First-principles data

Task: estimate the r2SCAN result for S on O's site next to a vacancy of Zn in wurtzite ZnO (space group P63mc) (charge -2, atom: O with 3 Zn at 1.88 to 1.89 Å, 2.3 Å from the defect).
Answer: net Bader charge on O in the ground state -1.25 e and shift in the QTAIM atomic charge of O from its value in the defect-free crystal 0.02 e

Task: estimate the ωB97M-V//ωB97X-D3(BJ) result for the gas-phase ligand exchange Cu(Me-amd) + BH3 → CuH + BH2N(C(CH3)(NCH3))(CH3) (Me-amd: N,N'-dimethylacetamidinate) (remark: not checked against measurements).
Answer: enthalpy change at 298 K from the separated reactants to the singlet activated complex of step 2 of 2 -221.9 kJ/mol

Q: What does transition-state theory on r²SCAN+rVV10 (no better than guessing on published processes) give for the initial uptake of SnCl4 with no inhibitor on bare Si(100), with buckled dimers (p(2×2)) versus amorphous Al2O3 with 7.2 OH per nm² (precursor at 10 Pa) (remark: this method missed its lab check on sticking probabilities; first steps on ideal surfaces, not a film's selectivity; one patch of a glass that a learned potential made; the slab has a lower form; this approach missed its lab check on selectivity; uptake on bare Si may be too high)?
A: The log10 of the ratio of the uptake rate on bare Si to that on Al$_2$O$_3$ at 250 °C is 0.0, the log10 of the ratio of the uptake rate on bare Si to that on Al$_2$O$_3$ at 400 °C is 0.0 and the log10 of the ratio of the uptake rate on bare Si to that on Al$_2$O$_3$ at 550 °C is 0.3.

Q: What does scalar-relativistic Hartree-Fock give for an isolated neutral Mg–Kr atom pair (lowest electronic state found, spin-unrestricted) (remark: unlike r2SCAN's)?
A: The net number of unpaired electrons at 0.3 Å is 2, the net number of unpaired electrons at 0.35 Å is 2, the net number of unpaired electrons at 0.4 Å is 2, the net number of unpaired electrons at 0.45 Å is 2, the net number of unpaired electrons at 0.5 Å is 2 and the net number of unpaired electrons at 0.6 Å is 2.

Task: estimate the r2SCAN result for monoclinic (P21/c) ZrO$_2$ with Al on 6.25% and Ge on 3.12% of cation sites and compensating vacancies on 1.56% of O sites (stress-free, one quasi-random Zr29Al2GeO63 cell) (remark: not checked against measurements).
Answer: calculated band gap E$_g$ (counting any defect levels) 4.00 eV

Q: What does ωB97X-D3(BJ) give for gaseous ReH3⁻ (quartet, anion of: rhenium trihydride) (remark: the ion may have a lower form)?
A: The mode 1 harmonic frequency (6 modes sorted low to high) is 368 cm-1, the mode 2 harmonic frequency (6 modes sorted low to high) is 468 cm-1, the mode 3 harmonic frequency (6 modes sorted low to high) is 791 cm-1, the mode 4 harmonic frequency (6 modes sorted low to high) is 1561 cm-1, the mode 5 harmonic frequency (6 modes sorted low to high) is 1879 cm-1 and the mode 6 harmonic frequency (6 modes sorted low to high) is 1943 cm-1.

Q: What does r²SCAN+rVV10 give for Ta(110) with Cu in a quarter of its top layer (remark: the added element's arrangement is assumed)?
A: The d-band center of surface-layer Cu relative to the Fermi level is -2.94 eV and the d-band center of surface-layer Ta relative to the Fermi level is 1.08 eV.

Q: What does r²SCAN+rVV10 give for the band of the twist of GeH2 bonded to two Ge (mixed with the wag of GeH2 bonded to two Ge; 2 modes per cell) at the reacting site before the step H* + H* → H2(g) (with both atoms from the first of two neighbouring top atoms that aren't dimerised (GeH-H and GeH-H); each site atom also has an outer H) on Ge(001)-(2×1) surface covered with adsorbed hydrogen (2.6 nm² cell)?
A: The harmonic vibrational frequency of the band's lowest mode is 556 cm-1 and the highest harmonic normal-mode frequency within the band is 561 cm-1.